| formula | symmetry | theory | result | observed |
|---|---|---|---|---|
| Cr2LaSi2C | P4/mmm | r2SCAN meta-GGA | density 5.74 g/cm³; energy above competing phases 26 meV/atom; cohesive energy 5.06 eV/atom; states at Fermi level 0.45 per eV per atom | - |
| chalcopyrite ZnGeP2 | I-42d | r2SCAN meta-GGA | density 4.17 g/cm³; energy above competing phases -42 meV/atom; cohesive energy 3.32 eV/atom | density = 4.04 g/cm³ (chalcopyrite, 298 K) |
| Mn4N3 | I4/mmm | r2SCAN meta-GGA | density 6.11 g/cm³; energy above competing phases 27 meV/atom; states at Fermi level 0.34 per eV per atom | - |
| MnCuTeO6 | Pc | r²SCAN+U | density 6.10 g/cm³; energy above competing phases 11 meV/atom | - |